DFT results

According to PET-MAD-S 1.6 (machine-learned potential), monoclinic CaLa2Ru intermetallic in C2/m, No. 12 has a cell volume per atom of 31.5 Å³ per atom.
According to DFT-PBEsol, trigonal W2TiSiC4 in P3m1, No. 156 (remark: doubtful: the average over energy may be far from the value at the Fermi level itself, and can even change the other way) has a density of states within about 0.4 eV of the Fermi energy of 0.409 states/eV per atom.
According to EV93, an atomically thin sheet of triclinic PdSe6I2 in P-1, No. 2 (1L) has a conduction band minimum below the vacuum level of 3.97 eV.
At the N12-SX level, a (111) surface slab of Cs2MnBr6 (cesium manganese bromide) (with a thickness of about 12 Å, orientation given in the ordered crystal's own axes) shows a valence band maximum below the vacuum level of 6.54 eV.